## InGaZnO₄ (amorphous, low density, 4.75 g/cm³), O atom (bonded to 1 Ga and 2 Zn at 1.80 to 1.97 Å), pristine structure from quench run 4
LAK on r2SCAN geometries results
remark: such values missed their lab check; a learned potential made the glass
¹⁷O quadrupolar coupling constant C_Q: 4.39 MHz